PBEsol+DMFT predicts that SrNi2As2 (I4/mmm) (+1.5% biaxial strain in the (100) plane) has a max. long-lived d moment (PM state) of 0.067 μB, a max. d-shell μ_inst of 0.971 μB and a quasiparticle mass renormalisation of 1.276.